DFT results

According to r²SCAN, GaRhHfSc (space group #99) has a N(E_F) including spin-orbit coupling of 0.49 per eV per atom.
According to r²SCAN, NASICON-type sodium zirconium phosphate has a P–O nearest-neighbor distance of 1.53 Å, a Zr–O nearest-neighbor distance of 2.05 Å and a Na–O nearest-neighbor distance of 2.53 Å.
According to r2SCAN shifted to the HSE06 gap, CuAgBa2Te2F2 (space group #115) has a static index of refraction (electronic only) of 2.43, an ε_inf of 5.91, a refractive index at 589 nm of 2.62, a long-wavelength birefringence of 0.119, a birefringence at 589 nm of 0.185 and a lowest photon energy with direct absorption coefficient α_dir ≥ 1 μm⁻¹ of 2.81 eV.
At the r²SCAN level, FrNbAs2O8 (space group #12) shows an O 2p orbital occupancy per atom of 4.9 and an occupied O 2p band center relative to the valence band maximum of -2.23 eV.